Compound	Symmetry	Theory	DOS effective mass of electrons m_de [m₀]	Smallest principal value of the conduction-band effective mass tensor [m₀]	Largest principal value of the conduction-band effective mass tensor [m₀]	Splitting between the lowest and next conduction bands at the conduction band minimum [eV]	DOS effective mass m_d* for holes [m₀]	Hole effective mass in the lightest direction [m₀]
TeS	P3221	DFT-r2SCAN	0.68	0.51	1.32	0.86	2.08	0.48